{"formula": "hydroxylated m-HfO2(-111) surface with terminal OH, bridging OH and H2O coverages of 2.3, 2.3 and 2.3 nm⁻²", "case": "surface O atom (bonded to 3 Hf, and to Mo of the adsorbate; 1.3 Å below the adsorbate-free surface's top heavy atom) beside intact adsorbed MoO2Cl2, surface coverage 0.76 nm⁻²", "xc": "r2SCAN ΔSCF on r2SCAN+rVV10 geometries", "remark": "its lab check passed, but had no case like this; a bond of the surface opens", "core-level O 1s binding energy (from the vacuum level of the adsorbate-free surface, calibrated to one measured line) [eV]": 535.57, "core-level O 1s binding-energy shift (relative to the substrate's own line) [eV]": 0.83, "initial-state part of the O 1s shift (relative to the substrate's own line) [eV]": 0.98, "final-state (screening) part of the O 1s shift (relative to the substrate's own line) [eV]": -0.15}
{"formula": "Pt(111)-(2×2) with 0.25 ML of O in fcc sites", "case": "surface O atom (bonded to Pt, and to C of the adsorbate; 0.9 Å above the adsorbate-free surface's top heavy atom) beside reacted pyridine (split into C5H4N (on O and Pt) and H (on Pt)), surface coverage 0.94 nm⁻²", "xc": "RPBE ΔSCF on r2SCAN+rVV10 geometries", "remark": "its lab check passed, but had no case like this; other products may be lower", "core-level O 1s binding energy (from the Fermi level, calibrated to one measured line) [eV]": 530.55}
{"formula": "pristine Ru(0001)", "case": "O atom (bonded to C, and to Ru of the surface) of intact adsorbed Ru(acac)3, surface coverage 0.63 nm⁻²", "xc": "r2SCAN ΔSCF on r2SCAN+rVV10 geometries", "remark": "its lab check passed, but had no case like this; partly dissociated, with a bond stretched by over 18%", "core-level O 1s binding energy (from the Fermi level, calibrated to one measured line) [eV]": 530.59}
{"formula": "hydroxylated α-Al2O3(0001), with 15.3 bridging OH per nm²", "case": "O atom (in Cl3HOW; bonded to H and W; accepting an H bond from O) of the adsorbed product of the step O-WCl4* + H2O → O-WCl3(OH)* + HCl (earlier: WCl5 binds at O-H and loses Cl as HCl), coverage 0.73 per nm²", "xc": "PBEsol ΔSCF on r2SCAN+rVV10 geometries", "remark": "its lab check passed, but had no case like this; the product may have lower forms", "core-level O 1s binding energy (from the vacuum level of the adsorbate-free surface, calibrated to one measured line) [eV]": 535.56, "core-level O 1s binding-energy shift (relative to the substrate's own line) [eV]": 1.22}